Simulation summary

According to r2SCAN+rVV10 on rev-vdW-DF2 geometries, an ordered monolayer of the carboxylic acid C9H18O2 (R-COOH → RCOO* + ½ H2, R = octyl) on bare ZrN(100) surface (remark: this kind of calculation missed its lab check) has a surface density that minimises the energy per adsorbed molecule (3.18, 3.82 and 4.77 compared) of 4.77 molecules/nm². According to (RPA+rSE)@PBEsol//r2SCAN+rVV10, the reaction HF(g) → HF(surface, split or whole) on rearranged form of bare β-Si3N4(0001), after adsorbing 6.0 HF per nm² (1.50 nm² cell) (remark: not checked against measurements; a rebuilt layer, which a real surface needn't reach; its edge-sharing tetrahedra may be unusually reactive) has a mean energy change of the reaction on going from zero to this coverage of -4.02 eV. According to r2SCAN+rVV10//rev-vdW-DF2, the reaction SiH3CH3* → CH3* + SiH3* on Si-terminated IrSi(011) (axes b < a < c) precovered with 2.5 CH2CHCH2 per nm² (lateral cell area: 1.57 nm²) (remark: the same calculation in rev-vdW-DF2 missed its lab check on clean surfaces' barriers) has an activation energy from the adsorbed reactant of 2.00 eV, a transition-state energy referenced to the vapor-phase reactant of 1.69 eV and a change in transition-state energy from the clean surface, with both energies relative to the gas of 0.68 eV. According to rev-vdW-DF2, an ordered monolayer of the carboxylic acid C7H5F9O2 (R-COOH → RCOO* + ½ H2, R = 1H,1H,2H,2H-perfluorohexyl) on Al(111) (clean surface) (remark: not checked against measurements; a thicker slab binds a little more weakly; a small difference, which magnifies errors) has a ΔE per added molecule (2.42 → 2.90 molecules/nm², ΔE < 0 favorable) of -2.2 eV and a ΔE per added molecule (2.90 → 3.63 molecules/nm², ΔE < 0 favorable) of -2.4 eV. According to rev-vdW-DF2, the reaction SiCl4* → SiCl3* + Cl* on Si-terminated C54-TiSi2(111) precovered with 3.3 (Cp) per nm² (lateral cell area: 1.82 nm²) has a d(Si–Cl) at the transition state for the bond being cleaved of 2.83 Å, an imaginary frequency of the transition state (magnitude, rigid slab) of 50 cm^-1, a q_Bader(ads) at the TS of -0.84 e and a ZPE correction to the forward barrier of -0.06 eV. According to RPBE//rev-vdW-DF2, the dissociation of adsorbed NH₃ into adsorbed NH₂ and H on the Ir(211) surface precovered with 1.6 MeCp ligands per nm² (lateral cell area: 1.82 nm²) has an activation energy from the adsorbed reactant of 0.94 eV and an E_a of the reverse step, with the products adsorbed apart as the reference of 1.59 eV. At the r2SCAN ΔSCF level, an added N atom (bonded to 4 W at 1.93 to 2.20 Å; in the electrode's outer plane that the polarization points towards) at N on O's site (in the electrode's outer plane that the polarization points towards) in a stack of orthorhombic Hf0.5Zr0.5O2 between W(001) electrodes with 6.0 more O per nm² (remark: atoms' shifts narrowly missed their lab check; one small model of the interface; the stack has a lower, rebuilt form; includes a wider rearrangement of the stack; atoms move off their sites; the oxide's binding energies are probably too high) shows a Fermi-level-referenced N 1s binding energy (calibrated with one measured line) of 397.51 eV. According to G0W0@ωB97X-D3(BJ)//ωB97X-D3(BJ), gaseous SnH2(NMe2)2 (name: bis(dimethylamido)dihydridotin) has a BE of occupied level 1 (levels counted from the highest, degeneracies grouped) of 8.2 eV. At the HSE06 on r2SCAN geometries level, an O atom (bonded to 2 In and 1 Ga; 2.65 Å from the defect) at interstitial H (charge -1; as H on metal; nearest metals Ga at 1.7 Å, In at 2.1 Å, In at 2.1 Å, In at 2.9 Å and Ga at 3.2 Å) in amorphous In-Ga-Zn oxide (In:Ga:Zn = 3:2:1) (remark: such values missed their lab check; a learned potential made the glass; usually not the lowest form at this charge) shows an electric quadrupole coupling constant C_Q of the O-17 nucleus of 6.21 MHz. At the PBEsol ΔSCF on r2SCAN+rVV10 geometries level, a Cl atom (in ClMoO2; bonded to Mo) of reacted MoO2Cl2 (split into ClMoO2 (on O and Y) and Cl (on Y)) on fluorinated bixbyite Y₂O₃(111) surface (3.1 bridging F/nm²) (adsorbed at an areal density of 0.52/nm²) (remark: not checked against measurements; other products may be lower) shows a Cl 2p3/2 binding energy shift relative to Cl bonded to Mo in gas-phase MoO₂Cl₂ of -1.76 eV. According to RPBE//rev-vdW-DF2, Co(CO)3(NO) adsorbed on Si-terminated CoSi2(111) precovered with 5.4 N per nm² (1.12 nm² cell) (remark: the same calculation in rev-vdW-DF2 missed its lab check on clean surfaces; the surface itself rearranges; the layer rearranges into a higher form than its reference, and a lower one may exist; the layer has a lower arrangement that the search missed; may include a further rebuilding of the surface; the layer is metastable; it binds differently on the clean surface) has a change in adsorbate binding energy from the clean surface (positive = weakened, negative = strengthened) of -0.38 eV. According to DFT-HSE06, a substitutional vanadium impurity at the Si site complexed with a C-site vacancy in 4H-silicon carbide in No. 186 (4H polytype, charge 0, spin 1/2, on the hexagonal site of C and the hexagonal site of Si, about Cs symmetry, nucleus: V with 3 C at 2.05 Å, part of the defect and with the most spin) (remark: transition-metal guests' couplings missed their lab check; the orbital term is left out, and may be large) has a smallest-magnitude principal value of the ⁵¹V hyperfine tensor of -0.13 MHz, an intermediate-magnitude principal value of the ⁵¹V hyperfine tensor of -77.1 MHz, a largest-magnitude principal value of the ⁵¹V hyperfine tensor of -156 MHz and a core-polarization contribution to the isotropic ⁵¹V hyperfine coupling constant of -323 MHz. At the r2SCAN+rVV10 level, the clean rutile SnO₂(110) surface after O → 2 Br exchange at 7.0 O sites per nm² (A = 1.29 nm² per surface cell) (remark: a rebuilt layer, which a real surface needn't reach; sensitive to the slab's thickness) shows a broken backbonds per supercell of 20. At the ωB97X-D3(BJ) level, the vapor-phase silylation Ir(acac)(1,5-cod) + SiHCl₃ → Ir(SiCl₃)(1,5-cod) + Hacac (Hacac: acetylacetone (enol), acac: acetylacetonate, cod: 1,5-cyclooctadiene) (remark: an atom bridges the metal and another atom in the product) shows a 298 K reaction entropy at 1 bar of 35.1 J/(mol K) and a zero-point energy correction to the reaction enthalpy of 1.9 kJ mol⁻¹. At the RPBE ΔSCF on r2SCAN+rVV10 geometries level, a Ru atom (bonded to 5 O, and to 2 Mo of the surface) of intact adsorbed Ru(acac)3 on adsorbate-free Mo (110) facet (adsorbed at an areal density of 0.65/nm²) (remark: its lab check passed, but had no case like this; partly dissociated, with a bond stretched by over 18%; its calibration, in a metal, may not carry over; at best metastable, as a reacted form is lower; less sure for a transition metal in a compound) shows a Ru 3d5/2 BE (vs. E_F, one-point calibration to experiment) of 280.22 eV. According to rev-vdW-DF2, dissociation of adsorbed Rh(hfac)(CO)₂ into adsorbed Rh(hfac)(CO) and adsorbed CO on Rh(211) carrying 5.6 preadsorbed Al atoms per nm² (1.78 nm² cell, hfac: hexafluoroacetylacetonate) (remark: this method missed its lab check on clean surfaces' barriers) has a transition-state energy referenced to the vapor-phase reactant of -5.22 eV.